DFT results

With DFT (PBEsol), we obtain for AlGaIn₂N₆Sc₂ in Cm a conduction-band effective mass of 0.29 m_0.

Calculations on neutral v(In) (site 1 of 2) in AlAs₂In in R3m (32 atoms/cell) with LAK yield a theoretical widest gap in the density of states around EF of 1.347 eV and a theoretical energy of the lowest unoccupied state relative to the highest occupied state of 0.000 eV.

Calculations on Ge₂HfO₁₆Si₂Sn₃ in Pmm2 with vdW-DF-cx (remark: doubtful: it includes the strain energy of another functional's geometry) yield a formation energy from the elements of -2.18 eV atom⁻¹.

Calculations on the (100) surface of S₄TeZn₅ in I4̄m2 (d_slab = 5.9 Å) with DFT (PBEsol) yield a VBM depth below vacuum of 5.01 eV.